Simulation summary

When a free-standing 0.65 nm thick (0001) film of Os (P63/mmc) (3 atomic layers, with 7.7 F atoms/nm² adsorbed in an ordered layer on the top face) is calculated with DFT (r2SCAN), the z(F) − z(highest film atom) is 1.93 Å and the shortest F–Os adsorbate–substrate distance is 1.93 Å.